When orthorhombic Ir2PdCd3 (No. 65) is calculated with SevenNet-0 (machine-learned potential) (remark: without LO-TO splitting), the top zone-centre optical mode is 178 cm⁻¹.
When cubic Mg3HgTe4 (No. 215) (+1.5% uniaxial strain along [001]) is calculated with HSE06, the calculated min. direct gap is 1.928 eV, the E_strain is 0.582 meV/atom and the applied uniaxial stress (σ > 0 for tension) is 0.371 GPa.
When rhombohedral Hf2Nb3Pt (No. 166) is calculated with PBEsol, the near-Fermi-level density of states (DOS, window half-width ≈ 0.2 eV) is 0.733 states/eV per atom, the modulus of rigidity (Hill average) is 69.18 GPa, the VRH Young's modulus is 183.7 GPa, the second-order elastic constant C11 is 261.2 GPa, the second-order elastic constant C12 is 120.2 GPa and the second-order elastic constant C13 is 136.0 GPa.
We ran M08-HX on monoclinic LiC2N2Br (No. 12) and found that its calculated min. direct gap is 8.529 eV.
We ran HSE06+D3(BJ) on triclinic PtSe2Br6 (No. 2) and found that its calculated min. direct gap is 2.523 eV.
We ran WC on Sc4NO3 (Pm-3m) and found that its calculated band gap is 0.0 eV.
We ran PBEsol on ScSb (P63/mmc) (at 2 GPa) and found that its near-Fermi-level density of states (DOS, window half-width ≈ 0.2 eV) is 0.244 states/eV per atom, its average Fermi velocity is 5.172 10⁵ m/s, its directionally averaged bare plasma frequency is 2.839 eV, its basal-plane Drude plasma energy ħω_p is 3.056 eV, its bare c-axis plasma frequency ω_p,c is 2.345 eV and its ρ_0λ averaged over transport directions is 36.98 10⁻¹⁶ Ω m².
We ran MACE-MPA-0 (machine-learned potential) on tetragonal Gd5AsSb4 (No. 139) and found that its enthalpy of formation is -1.2 eV atom⁻¹.
Experiment gives unstrained TaS2 (1T, P-3m1) a = 3.365, c = 5.853 Å (subcell, modified by charge density waves). Experiment gives unstrained TaS2 (1s, P-3m1) a density of 7.16 g/cm³ (x-ray). We ran r²SCAN+D3(BJ) on 1T-TaS2 (No. 164) (+3.6% uniaxial strain along [11-20]) and found that its unit cell dimension a is 3.374 Å, its unit-cell parameter c is 5.888 Å, its mass per unit volume is 6.867 g/cm³, its mean nearest-neighbour distance is 2.461 Å, its minimum first-shell coordination distance d_min of S is 2.461 Å and its d_max from S to its first coordination shell is 2.479 Å.
When orthorhombic SrPd2In5 (No. 71) is calculated with r2SCAN, the θ_D from elastic constants is 224.2 K.
When RaPbSO6 (P312) is calculated with LDA, the enthalpy of formation is -1.6 eV atom⁻¹.
When CdZn5S4Te2 (P3m1) is calculated with Stillinger-Weber (force field), the lowest optical phonon frequency at Γ (imaginary shown as negative) is 37.49 cm⁻¹.
We ran r2SCAN on Zn2Si (P-3m1) (on the lattice of Zn2Ga) and found that its mean nearest-neighbour distance is 2.691 Å and its mean bond length between the Si site and its 12 nearest neighbours is 2.800 Å.
We ran LDA on cubic TaCoSi (No. 216) and found that its calculated band gap is 1.2 eV.
When cubic perovskite CsMgCl3 (No. 221) is calculated with MS-PBEl, the enthalpy of formation is -1.9 eV atom⁻¹.
We ran PBEsol on tetragonal Au2NiIn (No. 139) and found that its lowest optical phonon frequency at Γ (imaginary shown as negative) is 69.98 cm⁻¹.